Calculated properties

Bi2Ca2Se5 [P-3m1], antisite Bi on the Se sublattice (Bi_Se), 2d position, fractional coordinates 1/3, 2/3, 0.41 / HSE06 / (3+/-) defect level above the top of the valence band 0.59 eV / (3+/-) defect level below the bottom of the conduction band 0.85 eV